A neutral oxygen-site vacancy (VO) in O6 Ru1 Sr1 Te1 (P312) (27-atom supercell) was studied in r²SCAN, where its cell spin magnetic moment equals 6 Bohr magnetons and its maximum atom-resolved spin moment equals 1.273 Bohr magnetons.
Within GGA-PBEsol, tantalum on the zinc site (TaZn) in orthorhombic ZnSiN₂ (1/8 substitution) (remark: doubtful) is found to have a cell spin magnetic moment of 1.074 Bohr magnetons and a maximum atom-resolved spin moment of 0.412 Bohr magnetons.
Within GGA-PBEsol, cobalt on the antimony site (CoSb) in famatinite (Cu₃SbS₄) (1/4 substitution) (remark: doubtful) is found to have a cell spin magnetic moment of 0.566 Bohr magnetons.
Within GGA-PBEsol, Ti substituting for Ca in CaAl2O4 (P21/m) (1 in 4) is found to have a cell spin magnetic moment of 2 Bohr magnetons and a maximum atom-resolved spin moment of 1.438 Bohr magnetons.
A neutral chromium-site vacancy (VCr) in As1 Cr1 Se1 (P2₁3) (24-atom supercell) was studied in r²SCAN, where its cell spin magnetic moment equals 18 Bohr magnetons and its maximum atom-resolved spin moment equals 3.088 Bohr magnetons.
Indium on the calcium site (InCa) (site 1 of 2) in Ag1 Br6 Ca2 Na1 (R3) (1/6 substitution) was studied in GAM, where its cell spin magnetic moment equals 1 Bohr magnetons and its maximum atom-resolved spin moment equals 0.412 Bohr magnetons.
Gallium on the silicon site (GaSi) in wurtz-stannite Cu₂FeSiS₄ (1/4 substitution) was studied in SOGGA11, where its cell spin magnetic moment equals 16.92 Bohr magnetons and its maximum atom-resolved spin moment equals 3.254 Bohr magnetons.
Within GGA-PBEsol, As substituting for Se (next to 3 Cd and 1 Mg) in MgCd5S2Se4 (R3) (1 in 8) (remark: doubtful: the moment doesn't fit the electron count, so bands are partly filled on this k-mesh) is found to have a cell spin magnetic moment of 0.550 Bohr magnetons and a maximum atom-resolved spin moment of 0.166 Bohr magnetons.
A neutral cobalt self-interstitial (Coᵢ) in Ba1 Co1 O8 S2 (C2/m) (36-atom supercell) was studied in r2SCAN+rVV10, where its cell spin magnetic moment equals 10 Bohr magnetons and its maximum atom-resolved spin moment equals 2.382 Bohr magnetons.
Sb substituting for Se in Mg2SeTe (P4/mmm) (6.25% Sb) was studied in PBEsol+SOC (remark: doubtful: the moment doesn't fit the electron count, so bands are partly filled on this k-mesh), where its cell spin magnetic moment equals 0.758 Bohr magnetons, its maximum atom-resolved spin moment equals 0.155 Bohr magnetons and its largest absolute orbital contribution to an atom's magnetic moment equals 0.012 Bohr magnetons.
A neutral O interstitial in Ba2ScFeO6 (Fm-3m) (40-atom cell) was studied in GGA-PBEsol (remark: not the ground state), where its cell spin magnetic moment equals 12 Bohr magnetons and its maximum atom-resolved spin moment equals 2.161 Bohr magnetons.
Within HSE06+D3(BJ), a neutral vanadium-site vacancy (v_V) (6-fold site) in S3 Te1 V1 W1 (P3m1) (36-atom supercell) is found to have a cell spin magnetic moment of 3.245 Bohr magnetons and a maximum atom-resolved spin moment of 1.255 Bohr magnetons.